First-principles data

BaCu3Ge2 (barium copper germanide) (space group C2/m) | r2SCAN | number of 5p electrons per barium atom in filled states 6.0 | Ba 5p-band center vs. EF (occupied states) -13.53 eV | number of 3d electrons per copper atom in filled states 9.7 | Cu 3d-band center vs. EF (occupied states) -3.21 eV | number of 4s electrons per germanium atom in filled states 1.6 | Ge 4s-band center vs. EF (occupied states) -8.53 eV
La-Sc-Zn compound La6ScZn5 (space group Cmmm) | r2SCAN | CIELAB lightness L* 82 | a* value 2 | CIELAB b* -3 | chroma in the CIE L*a*b* colour space 3
Sc-Co-Ir compound Sc2Co3Ir (space group R-3m) | r2SCAN | density of states at the Fermi level with spin-orbit coupling 0.71 per eV per atom | spin-orbit-corrected cohesive energy E_coh 5.21 eV per atom
Eu3TiO6 (europium titanium oxide) (space group Cmc2_1) | r2SCAN | magnetic moment per atom 1.90 μB per atom
α-CaSiO3 (space group C2/c) | r2SCAN + spin-orbit coupling | r2SCAN gap with SOC 5.45 eV
Y-Sc-In compound Y5ScIn4 (space group P4/mmm) | r2SCAN | average Bader charge of Y 1.26 e | average Bader charge of Sc -0.30 e | average Bader charge of In -1.50 e
Ca6Bi3P (calcium bismuth phosphide) (space group C2/m) | r2SCAN+rVV10 | average Bader charge of Ca 1.40 e | average Bader charge of Bi -2.07 e | average Bader charge of P -2.20 e
W-Rh-Pt compound WRhPt (space group Imm2) | r2SCAN | ΔEf -0.31 eV per atom
SrLaCu4 (space group Pmmm) | r2SCAN | elastic stiffness C44 16.1 GPa | elastic stiffness C55 18.6 GPa | elastic stiffness C66 17.2 GPa
Ru-Hf-Al compound Ru2HfAl (space group P4/mmm) | r2SCAN | modulus of elasticity in shear 102 GPa | elastic modulus 263 GPa | ν 0.29 | calculated density 11.2 g/cm³ | B 213 GPa | universal anisotropy index A^U 0.12
NbVCu2Si4 (niobium vanadium copper silicide) (space group P4mm) | r2SCAN | Drude plasma energy ħΩ_p 1.79 eV | Fermi velocity vF (rms) 3.10 ×10⁵ m/s | interconnect figure of merit ρλ 56.3 ×10⁻¹⁶ Ω m² | ħω_p,min 1.69 eV | maximum plasma energy ħω_p 1.98 eV | figure of merit ρλ along the optimal transport axis 49.2 ×10⁻¹⁶ Ω m²
La-Pd-Au compound LaPd2Au4 (space group I4/mmm) | r2SCAN | unscreened Drude plasma frequency ħω_p 4.35 eV | lowest unscreened intraband plasma energy over electric-field directions 2.95 eV | energy of the lowest-lying plasmon 21.87 eV | quasi-static Q_LSPR (−ε1/ε2) at 633 nm 0.30 | solar absorptance at zero transmittance 41 % | visible transmittance T_vis at a film thickness of 10 nm 31 %
Zr-Rh-Zn compound Zr2Rh3Zn2 (space group C2/m) | r2SCAN | average atomic basin volume of zirconium from Bader analysis 13.2 Å³ | average atomic basin volume of rhodium from Bader analysis 19.8 Å³ | average atomic basin volume of zinc from Bader analysis 14.2 Å³
Ca2YTaO6 (calcium yttrium tantalum oxide) (space group P2_1/c) | r2SCAN | B/G ratio 1.84 | compressional wave velocity 6.83 km s⁻¹ | shear wave velocity 3.83 km s⁻¹ | Debye velocity 4.27 km s⁻¹ | ΘD 539 K | κL,min 1.5 W/(m K)
Mg-Au-Zn compound MgAuZn4 (space group Cmcm) | r2SCAN | Drude plasma energy ħΩ_p 6.97 eV | Fermi velocity vF (rms) 10.0 ×10⁵ m/s | interconnect figure of merit ρλ 10.8 ×10⁻¹⁶ Ω m² | ħω_p,min 6.50 eV | maximum plasma energy ħω_p 7.72 eV | figure of merit ρλ along the optimal transport axis 8.86 ×10⁻¹⁶ Ω m²
RbCr2HfO8 (rubidium chromium hafnium oxide) (space group C2/m) | r2SCAN+U | Cr 3d partial density of states at the Fermi level per eV per Cr atom 0.74 | Hf 5d partial density of states at the Fermi level per eV per Hf atom 0.16 | O 2p partial density of states at the Fermi level per eV per O atom 0.14
Na2PuBr2Cl4 (space group C2/m) | r2SCAN+U | number of 6d electrons per plutonium atom in filled states 2.2 | number of 5f electrons per plutonium atom in filled states 4.8 | mean energy of the filled plutonium 5f states measured from the valence band edge -2.04 eV | number of 4p electrons per bromine atom in filled states 5.4 | mean energy of the filled bromine 4p states measured from the valence band edge -1.23 eV | number of 3p electrons per chlorine atom in filled states 5.4
Gd2Mn2O7 (space group Fd-3m) | HSE06 | computed band gap Eg 2.41 eV
Gd4Al4O11 (gadolinium aluminum oxide) (space group Pm) | r2SCAN shifted to the HSE06 gap | refractive index extrapolated to infinite wavelength 2.15 | electronic contribution to the dielectric constant 4.62 | RI at 589 nm 2.27 | long-wavelength birefringence 0.108 | birefringence (λ = 589 nm) 0.172 | direct absorption onset at α = 1 μm⁻¹ 2.54 eV
Ca2Ni4Ge3P (space group P-4m2) | r2SCAN | main component Vzz of the EFG tensor at Ca -0.64 ×10²¹ V/m² | asymmetry parameter of the electric field gradient at Ca 0.77 | magnitude of CQ(Ca) 0.631 MHz | highest NQR transition frequency for Ca 0.127 MHz | main component Vzz of the EFG tensor at P -4.97 ×10²¹ V/m² | asymmetry parameter of the electric field gradient at P 0.00
La-Co-Al compound La12Co6Al (space group Im-3) | r2SCAN | main component Vzz of the EFG tensor at La 7.18 ×10²¹ V/m² | asymmetry parameter of the electric field gradient at La 0.92 | magnitude of CQ(La) 35.8 MHz | highest NQR transition frequency for La 6.97 MHz | main component Vzz of the EFG tensor at Co -3.26 ×10²¹ V/m² | asymmetry parameter of the electric field gradient at Co 0.02
Zn2ScSbO6 (space group R3) | r2SCAN | me* in the ab plane 0.34 mₑ | electron m* (∥ c) 0.38 mₑ
TlSr2LaS4 (thallium strontium lanthanum sulfide) (space group P2/m) | r2SCAN+rVV10 shifted to the HSE06 gap | refractive index extrapolated to infinite wavelength 2.36 | electronic contribution to the dielectric constant 5.59 | RI at 589 nm 2.52 | long-wavelength birefringence 0.058 | birefringence (λ = 589 nm) 0.074 | direct absorption onset at α = 1 μm⁻¹ 2.90 eV
Y2ScAgC (space group P4/mmm) | r2SCAN | CIELAB lightness L* 70 | a* value -3 | CIELAB b* -3 | chroma in the CIE L*a*b* colour space 4
Ba3MnGe2O8 (space group P-3m1) | r2SCAN+U | number of 5p electrons per barium atom in filled states 5.9 | mean energy of the filled barium 5p states measured from the valence band edge -11.39 eV | number of 3d electrons per manganese atom in filled states 5.2 | mean energy of the filled manganese 3d states measured from the valence band edge -2.11 eV | number of 4s electrons per germanium atom in filled states 0.5 | mean energy of the filled germanium 4s states measured from the valence band edge -7.29 eV
La2Si2I (space group Imma) | r2SCAN+rVV10 | average interband ε₂ between 800 and 2500 nm 11
Y2MgCo5B2 (yttrium magnesium cobalt boride) (space group P4/mbm) | r2SCAN | main component Vzz of the EFG tensor at B 0.25 ×10²¹ V/m² | asymmetry parameter of the electric field gradient at B 0.05 | magnitude of CQ(B) 0.245 MHz | highest NQR transition frequency for B 0.122 MHz
Fe2CoSi (iron cobalt silicide) (space group P4mm) | r2SCAN | average volume per atom 10.9 Å³/atom
Cs2VTe3 (cesium vanadium telluride) (space group Cmcm) | r2SCAN+rVV10 | average Bader charge of Cs 0.77 e | average Bader charge of V 1.20 e | average Bader charge of Te -0.92 e
Sr-Au-In compound Sr2Au4In5 (space group Immm) | r2SCAN | main component Vzz of the EFG tensor at Sr 6.02 ×10²¹ V/m² | asymmetry parameter of the electric field gradient at Sr 0.40 | magnitude of CQ(Sr) 44.4 MHz | highest NQR transition frequency for Sr 7.30 MHz
Ba-Mg-In-Ga compound BaMgInGa2 (space group I-4m2) | r2SCAN | average atomic basin volume of barium from Bader analysis 27.9 Å³ | average atomic basin volume of magnesium from Bader analysis 8.7 Å³ | average atomic basin volume of indium from Bader analysis 29.6 Å³ | average atomic basin volume of gallium from Bader analysis 30.4 Å³
AgTeS2 (space group Pmn2_1) | HSE06 | computed band gap Eg 0.00 eV